- VO[BO₂F(OH)](111) surface (space group P1̄): r²SCAN+U+rVV10 E_surf 0.22 J m⁻²
- SiAs₂Te₄(210) surface (space group P4₂/m): r²SCAN+rVV10 E_surf 0.34 J m⁻²